Simulation summary

- AlP (aluminum phosphide) (F-43m, cubic), (100) facet, step-cut slab, t = 19.2 Å, 2D cell 5.47 × 5.47 Å, Al atom nearest the vacuum: DFT (r2SCAN) (remark: may depend on the slab's thickness) partial charge from Bader analysis 1.87 e, minimum Al-P distance 2.186 angstrom
- MgO (Fm-3m), (111) surface, 17.0 Å slab, with a stepped cut in a cell of 5.93 × 5.93 Å at 60°, on one of the slab's two faces, for the outermost Mg atom: DFT (r2SCAN) (remark: may depend on the slab's thickness) partial charge from Bader analysis 1.63 e, minimum Mg-O distance 1.877 angstrom
- Cu3Sn (Pmmn), (100) surface, D0a structure, axes b < c < a, 16.4 Å slab, with a stepped cut in a cell of 4.28 × 9.56 Å, for the Sn atom 0.74 Å below the outermost atom: DFT (r2SCAN) partial charge from Bader analysis 0.22 e, minimum Sn-Cu distance 2.566 angstrom
- AlAs (aluminum arsenide) (F-43m, cubic), (111) facet, one face of a slab cut with steps, 19.7 Å thick, lateral cell 8.03 by 8.03 Å, included angle 60°, Al lying 1.51 Å under that face's outermost atom: DFT (r2SCAN) (remark: may depend on the slab's thickness) partial charge from Bader analysis 1.99 e, minimum Al-As distance 2.483 angstrom
- CeO2 (cerium dioxide) (Fm-3m, cubic), (110) facet, fluorite-type structure, 15.4 Å slab, stepped termination in a 3.85 × 10.88 Å cell, outermost O atom: DFT (r2SCAN) (remark: may depend on the slab's thickness) partial charge from Bader analysis -1.19 e, minimum O-Ce distance 2.318 angstrom